First-principles data

Hg2SiTe4 (space group I-42m), neutral Si vacancy, 35-atom cell, from the pure elements
functional: r²SCAN
energy of formation: 3.02 eV

monoclinic MgO8Sn3Zn (space group Cm), neutral Zn-on-Sn antisite defect (site 2 of 2), 26 atoms per supercell, pure elements as reference
functional: HSE06
remark: doubtful: it includes the strain energy of another functional's geometry
energy of formation: 5.22 eV

InGeBr3 (space group P-1), neutral In vacancy, 30-atom cell, from the pure elements
functional: r²SCAN
remark: doubtful: it includes the strain energy of another functional's geometry
energy of formation: 0.71 eV

rhombohedral AlS2Sn (space group R-3m), neutral C interstitial, 28 atoms per supercell, pure elements as reference
functional: vdW-DF-C09
remark: doubtful: it includes the strain energy of another functional's geometry
energy of formation: 2.76 eV